1. an O vacancy with added H near the interface of Hf0.5Zr0.5O2/SiO2 on Si(001), 0.1 Å into the amorphous Hf0.5Zr0.5O2 from interface 2, the first interface of SiO2 with Hf0.5Zr0.5O2: r2SCAN (remark: one site in one model; not checked against measurements) binding energy (positive if bound) relative to interstitial H 4.8 Å into the amorphous Hf0.5Zr0.5O2 (Fermi level at the CBM of Si) -0.31 eV